Computed values

[PBEsol+DMFT] CoZn3 in I4/mmm, tetragonal, fixed CoNi3 cell: largest screened d-shell local moment in the paramagnetic phase = 0.131 μ_B, max. instantaneous d moment = 1.231 μ_B, quasiparticle mass renormalisation = 1.283